Cs2Cd6S7(110) slab [P-421m, No. 113] by r²SCAN+rVV10 → surface energy 0.5 J/m²
ordered Hg0.75Cd0.25Se [Pmn21, No. 31] by r²SCAN+rVV10 → elongation of the equilibrium shape 1.41, flatness of the equilibrium shape 1.12, share of the equilibrium shape on its main form of face 38 %, mean surface energy of the equilibrium shape 0.32 J/m², formation energy of a 5 nm particle -0.271 eV per atom, sphericity of the equilibrium shape 0.92
BiOsSe(11-1) slab [P21/c, No. 14] by r2SCAN meta-GGA → surface energy 1.0 J/m²
Li2CaGeO4 [I-42m, No. 121] by HSE06 hybrid DFT → calculated least direct gap 6.23 eV, calculated band gap with spin-orbit coupling 6.18 eV
Mg4Ti15ReN20 [P4/m] by r2SCAN meta-GGA → energy above competing phases 31 meV/atom, states at Fermi level 0.25 per eV per atom
CuAlSi2TeS5 [P2, No. 3] by r2SCAN meta-GGA → net magnetic moment 0.0 μB per atom
Fe2SiB2 [Cmmm] by r2SCAN meta-GGA → formation energy -0.1 eV per atom
La5NSe4(-121) slab [P-1, No. 2] by r2SCAN meta-GGA (remark: on (−121), N next to La, H to La and N) → barrier to splitting adsorbed NH3 in r2SCAN 0.45 eV, transition-state energy for splitting NH3 in r2SCAN -0.33 eV
KCa2Ta3O10 [P-1, No. 2] by r2SCAN meta-GGA → density 6.13 g/cm³, energy above competing phases 22 meV/atom, cohesive energy 6.76 eV/atom
ordered Mg0.5Cd0.5BeS2 [P2221, No. 17], P substituting for S by r²SCAN, against HSE06's band edges → defect's deepest level, from the nearer band edge 1.56 eV, defect's acceptor level, above the valence-band top 1.56 eV, defect's classical barrier to capture 2.70 eV, peak energy of the acceptor's emission 2.09 eV
Y5ZrAl3Si6 [Imm2] by r2SCAN meta-GGA → shear modulus 71 GPa, Young's modulus 172 GPa
CdZnGa3As3Se2 [Cm, No. 8] by r²SCAN+rVV10 → calculated band gap 1.0 eV